Computed values

[RS-DDH] RbK3Cu2As2 [Pm]: computed widest gap near the Fermi level = 2.089 eV, computed gap between filled and empty levels = 2.089 eV
[DD-r2SCANH] cesium nickel bromide (CsNiBr3) [P63/mmc, no. 194]: computed widest gap near the Fermi level = 4.738 eV, computed gap between filled and empty levels = 4.738 eV, largest spin moment on one atom = 1.674 μB
[DFT-HSE06] In4PAs2Sb [P1], Si substituting for P, 1 in 4: computed widest gap near the Fermi level = 0.226 eV, computed gap between filled and empty levels = 0.000 eV
[HSE12s] PdSe6I2, arsenic at the selenium position (site 2 of 3) in a sheet, 1 of 24 replaced: computed widest gap near the Fermi level = 1.530 eV, computed gap between filled and empty levels = 1.530 eV, net spin moment of the cell = 1 μB, largest spin moment on one atom = 0.414 μB
[HISS] zinc silicate phase II: computed widest gap near the Fermi level = 5.842 eV, computed gap between filled and empty levels = 5.842 eV; vs experiment: Zn2SiO4 (willemite, R-3): band gap 5.4 eV
[DFT-r2SCAN] stannite Cu2ZnSiTe4 [I-42m], Ca substituting for Cu, 1 in 8: computed widest gap near the Fermi level = 0.412 eV, computed gap between filled and empty levels = 0.000 eV; vs experiment: undoped Cu2ZnSiTe4 (tetragonal, I-42m): band gap 1.47 eV
[DD-PBE0] ZnMn3O7 [R-3, no. 148], neutral oxygen vacancy defect (next to 3 Mn), 44-site supercell (remark: not the ground state; doubtful): computed widest gap near the Fermi level = 1.466 eV
[DFT-HSE06] cobalt sulfarsenide (CoAsS) [Pca21, no. 29], silicon at the arsenic position, 1 of 8 replaced: computed widest gap near the Fermi level = 1.508 eV, computed gap between filled and empty levels = 0.000 eV; vs experiment: undoped CoAsS (cobaltite, Pca21): band gap 0.5 eV